First-principles data

LDA on r2SCAN+rVV10 geometries gives a free-standing (001) film of 6 cation layers cut from polar orthorhombic (Pca21) ZrO2 (polar axis c, with 1 × (O replaced by 2 Cl) on each face per 27 Å² cell, faces named by its polarization as cut) (remark: not checked against measurements; the film left that phase as it relaxed, and what it became depends on the search; rough, as the bare film leaves this phase) an energy of the exchange reaction between the bare film and HCl, evolving H2O, per O replaced by 2 Cl (negative if exothermic) of -1.762 eV.

r2SCAN+rVV10 gives a vacuum-separated Hf0.5Zr0.5O2 (001) slab containing 6 cation planes and constructed from the tetragonal structure (space group P42/nmc) (indices in the a, b, c = 3.6, 3.6, 5.2 Å setting, Hf/Zr alternating plane by plane, after adsorption of 1 H2O per side per 26 Å² cell) (remark: this method missed its lab check; the film left that phase as it relaxed, and what it became depends on the search) a ΔE_ads per H2O vs. the bare slab (exothermic if negative) of -2.172 eV.

one-shot HSE06 on r2SCAN+rVV10 orbitals and geometries gives a free-standing (001) film of 8 cation layers cut from polar orthorhombic (Pca21) HfO2 (polar axis c, with 2 × (O replaced by 2 F) on each face per 26 Å² cell, faces named by its polarization as cut) (remark: not checked against measurements; the film left that phase as it relaxed, and what it became depends on the search; rough, as the bare film leaves this phase) an energy of the exchange reaction between the bare film and HF, evolving H2O, per O replaced by 2 F (negative if exothermic) of -2.352 eV.